Simulation summary

Task: estimate the CHGNet 0.3.0 (machine-learned potential) result for CuAuBi2Te6 [Cm] (+1.6% uniaxial strain along [001]) (remark: doubtful: it relaxed to a cell whose proportions differ from the given one's by over 8%).
Answer: energy relative to the unstrained cell 0.238 meV/atom and uniaxial stress, positive in tension 0.142 GPa

Task: estimate the DFT-r2SCAN result for NiCs2BrCl5 [I4mm, No. 107] ((001)-plane biaxial strain: +2.4%).
Answer: energy relative to the unstrained cell 1.550 meV/atom and mean in-plane stress, positive in tension 0.427 GPa

Q: What does PET-OMat-S (machine-learned potential) give for Ni3Pd3Fe2 [Pm, No. 6] ((001)-plane biaxial strain: +1.5%)?
A: The energy relative to the unstrained cell is 5.226 meV/atom and the mean in-plane stress, positive in tension is 4.182 GPa.

Task: estimate the PET-MAD-S 1.6 (machine-learned potential) result for ZnCu2O4 [I41/a, No. 88] ((001)-plane biaxial strain: +1.2%).
Answer: energy relative to the unstrained cell 2.453 meV/atom and mean in-plane stress, positive in tension 3.307 GPa

Q: What does DFT-PBEsol give for B5PAs3Sb [R3m, No. 160] ((10-10)-plane biaxial strain: +3%)?
A: The energy relative to the unstrained cell is 25.08 meV/atom and the mean in-plane stress, positive in tension is 9.055 GPa.

Q: What does MS0 give for Hg3MgSe3Te [P3m1, No. 156] (+3% biaxial strain in (11-20), no Poisson relaxation)?
A: The energy relative to the unstrained cell is 16.14 meV/atom and the mean in-plane stress, positive in tension is 2.791 GPa.

Q: What does DFT-PBEsol give for K2CsAsO4 [I-42m, No. 121] (+1% axial strain along [110] at fixed cross-section)?
A: The energy relative to the unstrained cell is 0.154 meV/atom and the uniaxial stress, positive in tension is 0.471 GPa.

Q: What does DFT-r2SCAN give for Ca2H3Br [P-3m1] (+1.6% uniaxial strain along [0001])?
A: The energy relative to the unstrained cell is 0.870 meV/atom and the uniaxial stress, positive in tension is 1.313 GPa.

Task: estimate the DFT-PBEsol result for NbHf2TiO8 [Cm, No. 8] (under uniaxial strain of -1.2% in the [001] direction).
Answer: energy relative to the unstrained cell 1.440 meV/atom and uniaxial stress, positive in tension -2.652 GPa

Task: estimate the CHGNet 0.3.0 (machine-learned potential) result for AlFe4VSi2 [R3m, No. 160] (-2.4% axial strain along [0001] at fixed cross-section).
Answer: energy relative to the unstrained cell 6.771 meV/atom and uniaxial stress, positive in tension -8.255 GPa

Task: estimate the DFT-PBEsol result for ZrSiC2 [P3m1] (+1% biaxial strain in the (0001) plane).
Answer: energy relative to the unstrained cell 2.276 meV/atom and mean in-plane stress, positive in tension 2.999 GPa

Task: estimate the PET-OMAD-S (machine-learned potential) result for ZnCsP [P-6m2, No. 187] (under uniaxial strain of -1.6% in the [1-100] direction).
Answer: energy relative to the unstrained cell 1.930 meV/atom and uniaxial stress, positive in tension -1.447 GPa